Simulation summary

When Na₃Li₂IO₆ (space group C2/m, No. 12) is calculated with r²SCAN, the total magnetic moment per atom is 0.0 Bohr magnetons per atom.

We ran r²SCAN on RbSeO₂F (space group Cc, No. 9) and found that its crystallographic density Dx is 3.93 g/cm^3, its energy above the convex hull of competing phases is -37 meV per atom and its cohesive energy per atom is 3.63 eV per atom.